Simulation summary

B2 TaRu [Pm-3m] | GGA-PBE | formation energy from the elements -0.26 eV/atom